TaNb2C3 (Immm) by PET-MAD-S 1.6 (machine-learned potential) (remark: without LO-TO splitting) => maximum zone-center phonon frequency (no LO-TO splitting) 585 cm^-1
W2MoC2Si (Amm2, #38), under +2.25% shear between [001] and [010] by DFT-PBE => electronic density of states near the Fermi level (within about 0.2 eV) 0.429 states/eV per atom, elastic strain energy 1.023 meV per atom, tangential stress 1.258 GPa
ordered Mg0.5Zn0.5Te (P3m1, #156) by SevenNet-l3i5 (machine-learned potential) => ΔHf -0.67 eV atom⁻¹
MgCdAl4O8 (F-43m, #216), under biaxial strain of -3% in the (001) plane by SevenNet-0 (machine-learned potential) => atomic volume 10.1 Å^3/atom
Cr9Ag2CuO16 (P-4m2) by DFT (r2SCAN) => calculated k-mesh bandgap (can be wider than the actual bandgap, values under 0.1 eV given as 0) 0.00 eV
monoclinic InTaO4 by DFT-PBE => ΔHf -2.36 eV atom⁻¹
chalcopyrite-type ZnSnP2 by SevenNet-0 (machine-learned potential) => atomic volume 23.3 Å^3/atom
Ca2AlTaO6 (I4/m, #87), under 8 GPa pressure by HSE06@PBE => calculated band gap 6.09 eV
Sr3V2ReO9 (C2, #5) by PBE+U => ΔHf -2.80 eV atom⁻¹
VCl2 (C2/m, #12), under biaxial strain of -2% in the (001) plane by PBE+D3(BJ) (remark: doubtful) => orientationally averaged effective hole mass (harmonic average) 7.369 m_0
tetragonal PbTiO3 by AM05 (remark: doubtful: it relaxed to a cell whose proportions differ from the given one's by over 8%) => electron band mass 0.93 m_0
VSnS4 (Cmmm, #65) by rSCAN (remark: doubtful: it includes the strain energy of another functional's geometry) => ΔHf -0.59 eV atom⁻¹